Simulation summary

1. rhombohedral MgTiN<sub>2</sub> [R-3m]: r2SCAN meta-GGA volume 9.8 Å³/atom